DFT results

| compound | case | method | remark | quadrupole coupling C_Q of ¹⁷O [MHz] |
|---|---|---|---|---|
| amorphous mixed oxide of indium, gallium and zinc in the atomic proportions 1:3:2 | O atom (bonded to 2 Ga and 1 Zn; 2.86 Å from the defect) at an O vacancy (charge 0; the missing O was bonded to 2 Ga and 1 Zn; nearest metals Ga at 1.5 Å, Ga at 1.6 Å, Zn at 1.9 Å, Ga at 3.5 Å and Zn at 3.5 Å) | LAK on r2SCAN geometries | such values missed their lab check; a learned potential made the glass | 3.50 |